DFT results

r2SCAN+SOC predicts that CdLaPt2Al2 (space group P-3m1) has a volume of 19.9 Å³ per atom.
DFT (r2SCAN) predicts that Mg₃Hf₂TiIr₃Ga₃ (space group Imm2) (+3.6% isotropic strain within the (001) plane) (remark: without LO-TO splitting) has a top optical phonon of 349 cm⁻¹.
MS-PBEl predicts that CaFe₂Si₂N (space group I4/mmm) has a net moment of 0.50 μB per atom.
PET-OMAD-S (machine-learned potential) gives alpha-strontium metasilicate (space group C2/c) (+0.8% isotropic strain within the (100) plane) (remark: without LO-TO splitting) a top optical phonon of 1103 cm⁻¹.
DFT (PBEsol) predicts that Ca2Mg3Pd (space group R-3m) has a lowest optical phonon at the zone centre (negative if imaginary) of 46.44 cm⁻¹, a resistivity from phonons at 300 K (in the basal plane) of 14.84 μΩ cm, a resistivity from phonons at 300 K (along c) of 13.73 μΩ cm, an electron-phonon coupling constant λ of 0.282 and an electrons' mean free path at 300 K of 10.27 nm.
SCAN0 predicts that Sn₄C₃Ge (space group I4̄2m) has a computed band gap of 0.76 eV.
vdW-DF3-opt1 gives CsCdP (space group P6₃/mmc) an energy of formation of -0.39 eV per atom.
DFT (r2SCAN) predicts that In₂AlGaS₄ (space group P1) (in the In₂AlGaSe₄ lattice) has a lowest optical phonon at the zone centre (negative if imaginary) of 27.93 cm⁻¹.
DFT (r2SCAN) gives Mg₂Zr₂Cd (space group I4/mmm) a density of 5.212 g/cm³, a mean distance to the nearest neighbour of 3.104 Å, a lattice constant a of 3.179 Å, a lattice constant c of 21.66 Å and a mean distance from the Cd site to its 12 nearest neighbours of 3.123 Å.
SOGGA11 predicts that Ca3PtO4 (space group I4/mmm) has a volume of 14.4 Å³ per atom.
MACE-MPA-0+D3(BJ) (machine-learned potential) predicts that CoAsO₄ (space group C2/m) (P = 4 GPa) has a volume of 10.1 Å³ per atom.
r2SCAN+D3(BJ) gives RbNaCdO₂ (space group C2/m) a volume of 18.1 Å³ per atom.